Calculated properties

formula & case & theory & remark & bond dissociation energy at 0 K [eV] \\
\hline
gas-phase dissociation Se(iPr)Cl → SeCl + iPr & - & r²SCAN-D4//ωB97X-D3(BJ) & not checked against measurements & 2.32 \\
gas-phase dissociation Sn(O)Me → SnMe + O & - & ωB97M-V//ωB97X-D3(BJ) & not checked against measurements & 3.61 \\
gas-phase dissociation IrCp(C2Me2)(CO) → Ir(C2Me2)(CO) + Cp & C2Me2: 2-butyne & PBE0-D3(BJ)//ωB97X-D3(BJ) & not checked against measurements & 3.73 \\
splitting of a free ZrClI molecule into neutral ZrCl and I fragments & - & PBE0-D3(BJ)//ωB97X-D3(BJ) & not checked against measurements; a ground state's spin is unsure & 3.85 \\
gas-phase dissociation Si(allyl)Cl3 → SiCl3 + allyl & - & r²SCAN-D4//ωB97X-D3(BJ) & not checked against measurements & 2.89 \\
splitting of a free MoF5(OH) molecule into neutral MoF4(OH) and F fragments & - & ωB97M-V//ωB97X-D3(BJ) & not checked against measurements & 3.33 \\
splitting of a free C2HF5 molecule into neutral C2F5 and H fragments & parent molecule: pentafluoroethane & CCSD(T)//ωB97X-D3(BJ) & not checked against measurements & 4.41 \\
the gas-phase dissociation Mo(NtBu)2(NMe2) → Mo(NtBu)(NMe2) + NtBu & - & PBE0-D3(BJ)//ωB97X-D3(BJ) & not checked against measurements & 4.63 \\
ZrCl(OH)2 → ZrCl(OH) + OH (gas phase) & - & CCSD(T)//ωB97X-D3(BJ) & not checked against measurements; a ground state's spin is unsure & 5.77 \\
splitting of NCl(g) into atomic nitrogen and atomic chlorine & - & CCSD(T)//ωB97X-D3(BJ) & not checked against measurements & 2.62 \\
splitting of a free CrOCl4 molecule into neutral CrOCl3 and Cl fragments & - & B2GP-PLYP-D3(BJ)//ωB97X-D3(BJ) & not checked against measurements; spin-contaminated & 1.28 \\
gas-phase dissociation AlCl2(OEt) → AlCl2 + OEt & - & B2GP-PLYP-D3(BJ)//ωB97X-D3(BJ) & not checked against measurements; a structure keeps a stray imaginary mode & 4.85 \\
the gas-phase dissociation PFCl2 → PCl2 + F & - & B2GP-PLYP-D3(BJ)//ωB97X-D3(BJ) & not checked against measurements & 4.91 \\
gas-phase dissociation FeCpEt(CO) → FeCpEt + CO & - & ωB97M-V//ωB97X-D3(BJ) & not checked against measurements; a ground state's spin is unsure & 0.64 \\
the gas-phase dissociation MgH(NMe2) → MgH + NMe2 & - & CCSD(T)//ωB97X-D3(BJ) & not checked against measurements & 3.02 \\
gas-phase dissociation GaMeBr → GaMe + Br & - & ωB97M-V//ωB97X-D3(BJ) & not checked against measurements & 2.25 \\
the gas-phase dissociation MoH6 → MoH5 + H & - & PBE0-D3(BJ)//ωB97X-D3(BJ) & not checked against measurements & 2.48 \\
Mn(CO)2 → Mn(CO) + CO (gas phase) & - & CCSD(T)//ωB97X-D3(BJ) & not checked against measurements; some of this molecule's thresholds have a large triples correction; spin-contaminated; a ligand is only loosely held, with no true bond & 0.19 \\
gas-phase dissociation ZnMe2(NCMe) → ZnMe(NCMe) + CH3 & NCMe: acetonitrile & ωB97M-V//ωB97X-D3(BJ) & not checked against measurements & 3.17 \\
splitting of a free MnO3Cl molecule into neutral MnO3 and Cl fragments & - & B2GP-PLYP-D3(BJ)//ωB97X-D3(BJ) & not checked against measurements; the double hybrid and the other functionals disagree & 3.80 \\
gas-phase dissociation AlH3(SMe2) → AlH2(SMe2) + H & - & PBE0-D3(BJ)//ωB97X-D3(BJ) & not checked against measurements & 3.44 \\
Ga(SiH3) → Ga + SiH3 (gas phase) & - & B2GP-PLYP-D3(BJ)//ωB97X-D3(BJ) & not checked against measurements & 2.26 \\
gas-phase dissociation MeOCH2CH2OMe → CH3OCHCH2OCH3 + H & parent molecule: 1,2-dimethoxyethane & r²SCAN-D4//ωB97X-D3(BJ) & not checked against measurements & 3.75 \\
splitting of a free GaHF molecule into neutral GaF and H fragments & - & r²SCAN-D4//ωB97X-D3(BJ) & not checked against measurements & 1.00 \\